DFT results

## (101)-oriented Ru4RhAl5 surface (P4/mmm, no. 123), 8.7 Å thick
r2SCAN results
surface energy: 2.73 J/m2

## (101)-oriented Sc3ZnAl2 surface (P4/mmm, no. 123), 12.5 Å thick
HSE06 results
remark: doubtful: it includes the strain energy of another functional's geometry
surface energy: 1.62 J/m2

## FePt4Pd4 (I4/mmm), (110) surface, 5.8 Å film
HSE06 results
remark: doubtful: it includes the strain energy of another functional's geometry
surface energy: 1.68 J/m2

## (10-11)-oriented Hf6Zn7 surface (R-3m, no. 166), 4.4 Å thick
PBEsol results
surface energy: 1.93 J/m2

## (001)-oriented ScIrGa2 surface (P2_1/m, no. 11), 14.4 Å thick
PET-OMAD-S (machine-learned potential) results
surface energy: 1.15 J/m2

## (100)-oriented TaMoO4 surface (Cmmm, no. 65), 3.5 Å thick
BEEF-vdW results
remark: doubtful: it includes the strain energy of another functional's geometry
surface energy: 1.08 J/m2

## AlSiP3 (Pnma), (001) surface, 6.1 Å film
revTPSS results
remark: doubtful: it includes the strain energy of another functional's geometry
surface energy: 0.42 J/m2

## Mg4Pt3 (R-3m), (0001) surface, 21.2 Å film
r2SCAN+SOC results
surface energy: 1.00 J/m2

## (100)-oriented Zr2ZnIn surface (I4/mmm, no. 139), 8.7 Å thick
PET-OMat-S (machine-learned potential) results
surface energy: 1.29 J/m2

## delafossite ScCuO2 (R-3m), (11-20) surface, 6.4 Å film
r2SCAN results
surface energy: 1.15 J/m2

## (110)-oriented L10 TaIr surface, 6.0 Å thick
r2SCAN results
surface energy: 3.16 J/m2

## Fr2ThI6 (P-3m1), (10-10) surface, 14.5 Å film
r2SCAN results
surface energy: 0.08 J/m2